Calculated properties

compound, system, functional, remark, relative energy with respect to the ferroelectric Pca2_1 phase [meV per formula unit]
monoclinic (P21/c) Hf0.5Zr0.5O2 with Si on 6.25% of the cation sites and uncompensated vacancies on 1.56% of the O sites, "stress-free, one quasi-random Hf15Zr15Si2O63 cell", HSE06 on r2SCAN+rVV10 geometries, not checked against measurements, -61.0